Simulation summary

isolated neutral Zr–Tl atom pair, lowest electronic state found, positive if the Tl end is positive
functional: scalar-relativistic r2SCAN
dipole moment (1.4 Å apart): -0.89 D
dipole moment (1.5 Å apart): -1.12 D
dipole moment (1.6 Å apart): -3.14 D
dipole moment (1.8 Å apart): -2.38 D
dipole moment (2 Å apart): -1.77 D
dipole moment (2.2 Å apart): -1.90 D

gaseous GaMe2(tBu)
functional: PBE0-D3(BJ)
dipole moment: 0.15 D
HOMO energy: -6.54 eV
calculated HOMO-LUMO gap: 5.94 eV
zero-point energy: 502.2 kJ/mol
standard entropy at 298 K: 460 J/(mol K)
harmonic wavenumber of the strongest infrared band: 2997 cm-1

gaseous [WBr5]2
functional: PBE0-D3(BJ)
remark: a ground state's spin is unsure
dipole moment: 0.00 D
HOMO energy: -7.01 eV
calculated HOMO-LUMO gap: 2.23 eV
zero-point energy: 24.8 kJ/mol
standard entropy at 298 K: 702 J/(mol K)
harmonic wavenumber of the strongest infrared band: 256 cm-1

an isolated pair of neutral Na and Mo atoms, lowest electronic state found, positive if the Mo end is positive
functional: scalar-relativistic r2SCAN
dipole moment (1.1 Å apart): -1.27 D
dipole moment (1.2 Å apart): -1.18 D
dipole moment (1.3 Å apart): -1.14 D
dipole moment (1.4 Å apart): -1.08 D
dipole moment (1.5 Å apart): -0.98 D
dipole moment (1.6 Å apart): -2.52 D